DFT results

crystal; symmetry; case; functional; remark; result
tetragonal Ti₅Co₄Al; P4/mmm; -; mBEEF; -; largest single-site spin moment (m_max) 1.291 μ_B
Hf2CrNi; P4/mmm; -; OFR2; -; "near-Fermi-level density of states (DOS, window half-width ≈ 0.2 eV) 0.909 states/eV per atom; average electron speed at the Fermi level 3.242 10⁵ m/s; degree of spin polarisation around EF -36.44 %; largest single-site spin moment (m_max) 1.080 μ_B"
trigonal Ni₂Pd₂In₅Bi; P3m1; -; r2SCAN+rVV10; -; near-Fermi-level density of states (DOS, window half-width ≈ 0.2 eV) 0.391 states/eV per atom
GdLiS2; R-3m; on the lattice of GdInS2; MS1; -; largest single-site spin moment (m_max) 6.841 μ_B
tetragonal ScPb₂TaO₆; P4/mmm; -; DFT (r2SCAN); doubtful; direction-averaged hole mass mh (harmonic mean) 0.520 m0
tetragonal titanium monosulphide (TiS); I4₁md; -; GFN1-xTB (tight binding); doubtful: so small a gap may close between the k-points; calculated E_gap 0.04 eV
Sr2HfNiO6; Fm-3m; -; hybrid DFT (HSE06); -; calculated E_gap 2.15 eV
rhombohedral SbN₉; R3̄; under 1 GPa; G0W0+BSE; -; "binding energy of the lowest zero-momentum exciton 1.173 eV; reflectance R at λ = 589 nm 10.90 %; refractive index at a wavelength of 589 nm 1.986"
trigonal Gd₂CN₂O₂; P3̄m1; (0001) in-plane biaxial strain of -0.8%; DFT (PBEsol); -; magnetization M 2.00 μ_B/atom
GaSbO4; C2/m; +2.25% shear strain between [010] and [001]; DFT (r2SCAN); -; "E_strain 1.067 meV per atom; shear stress 1.167 GPa"
monoclinic TiCo₂NiSi₄; Pm; -; SevenNet-0 (machine-learned potential); -; bulk elastic modulus 156 GPa
FeCo9Ni2; P3m1; -; HSE03; -; calculated E_gap 0.00 eV